Simulation summary

| formula | space group | case | functional | result |
|---|---|---|---|---|
| tetragonal Sr$_{4}$BiP$_{2}$ | I$\bar{4}$2d | silicon incorporated on the bismuth sublattice, 1 in 4 | r²SCAN+rVV10 | density of states within about 0.4 eV of the Fermi level 0.710 states/eV per atom |
| monoclinic Rb$_{2}$OsO$_{2}$F$_{4}$ | C2/m | - | DFT (r2SCAN) | lattice constant a 10.11 Å; lattice constant b 6.119 Å; lattice constant c 4.771 Å |
| orthorhombic AlInCu | Ima2 | - | MS1 | reflectance at 589 nm 79.66 %; refractive index at 589 nm 2.683; extinction coefficient at 589 nm 6.261; refractive index at 193 nm 0.466; extinction coefficient at 193 nm 2.066 |
| La6CN2O3 | C2/m | - | DFT (r2SCAN) | lattice constant a 16.20 Å; lattice constant b 3.735 Å; lattice constant c 7.431 Å; β of the conventional cell 103.1 ° |